Computed values

When Be15AuGe16P32 (space group P-4) is calculated with r2SCAN, the density is 3.65 g/cm³, the energy above competing phases is 20 meV/atom, the cohesive energy is 3.91 eV/atom and the states at Fermi level is 0.17 per eV per atom.
We ran r2SCAN on BaCaAlO3Cl (space group P4/nmm) and found that its density is 4.51 g/cm³, its energy above competing phases is 127 meV/atom and its cohesive energy is 5.59 eV/atom.
When Sn2Rb2Te3 (space group C2/c) is calculated with r2SCAN+rVV10, the density is 4.78 g/cm³, the energy above competing phases is 57 meV/atom and the cohesive energy is 3.00 eV/atom.
When CrCu3Se4 (space group P-43m) is calculated with r2SCAN, the density is 5.29 g/cm³, the energy above competing phases is 45 meV/atom, the cohesive energy is 3.54 eV/atom and the states at Fermi level is 0.29 per eV per atom.
When CoBa2O4 (space group P2_1/c) is calculated with r2SCAN, the density is 5.57 g/cm³, the energy above competing phases is -12 meV/atom and the cohesive energy is 5.17 eV/atom.
We ran r2SCAN+rVV10 on InCd7Na12 (space group Cm) and found that its density is 3.43 g/cm³, its energy above competing phases is 35 meV/atom, its cohesive energy is 1.33 eV/atom and its states at Fermi level is 0.40 per eV per atom.
When TmPt3Si2 (space group C2/m) is calculated with r2SCAN, the density is 13.61 g/cm³, the energy above competing phases is -7 meV/atom and the states at Fermi level is 0.42 per eV per atom.
When SnCdTl2S4 (space group I-42m) is calculated with r2SCAN+rVV10, the density is 6.28 g/cm³, the energy above competing phases is 7 meV/atom and the cohesive energy is 3.28 eV/atom.